At the r2SCAN with HSE06 band edges level, C_As in orthorhombic AsPSiZn (space group I2_12_12_1) (in the growth limit that most favours this defect) shows a defect formation enthalpy with the Fermi energy at midgap of 1.59 eV.